According to ωB97M-V//ωB97X-D3(BJ), gaseous AsHF2 (name: difluoroarsine) (remark: not checked against measurements) has a first adiabatic ionization energy of 10.90 eV, an adiabatic electron affinity Eea of 0.81 eV and a vertical detachment energy of the anion of 2.93 eV.
According to ωB97M-V//ωB97X-D3(BJ), gaseous InH(NiPr2) (name: (diisopropylamido)hydridoindium) (remark: not checked against measurements) has a first adiabatic ionization energy of 5.82 eV.
According to r2SCAN-D4//ωB97X-D3(BJ), gaseous Mg(NMe2)(OH) (name: (dimethylamido)(hydroxo)magnesium) (remark: not checked against measurements; a structure keeps a stray imaginary mode) has a first adiabatic ionization energy of 7.14 eV.
According to B2GP-PLYP-D3(BJ)//ωB97X-D3(BJ), gaseous TaCl5(AsH3) (name: (arsine)pentachlorotantalum) (remark: not checked against measurements; DFT may falsely share the charge between the ion's pieces) has an adiabatic IE to a weakly bound cationic complex of fragments of 9.35 eV.
At the ωB97M-V//ωB97X-D3(BJ) level, gaseous GaCl2(NC4H8) (name: dichloro(pyrrolidino)gallium) (remark: not checked against measurements) shows a first adiabatic ionization energy of 8.03 eV, an adiabatic electron affinity Eea of 1.21 eV and a vertical detachment energy of the anion of 2.38 eV.
According to ωB97M-V//ωB97X-D3(BJ), gaseous CClI2 (name: chlorodiiodomethyl radical) has a first adiabatic ionization energy of 7.64 eV.
At the CCSD(T)//ωB97X-D3(BJ) level, gaseous BMe(PH3) (name: methyl(phosphine)boron) (remark: not checked against measurements; a ground state's spin is unsure; a structure keeps a stray imaginary mode) shows an adiabatic ionization energy (rearranged cation) of 5.74 eV.
At the ωB97M-V//ωB97X-D3(BJ) level, gaseous WCl4(PMe3) (name: tetrachloro(trimethylphosphine)tungsten) (remark: not checked against measurements) shows a first adiabatic ionization energy of 7.52 eV.